crystal & case & functional & remark & quadrupole coupling C_Q of ¹⁷O [MHz] \\
\hline
amorphous InGaZnO4 of low density (5.24 g/cm³) & O atom (bonded to 1 In, 1 Ga and 1 Zn; 3.67 Å from the defect) at interstitial H (charge +1; as a hydroxyl; nearest metals In at 2.6 Å, In at 2.6 Å, In at 2.9 Å, Ga at 3.1 Å and In at 3.1 Å) & HSE06 on r2SCAN geometries & such values missed their lab check; a learned potential made the glass & 4.51 \\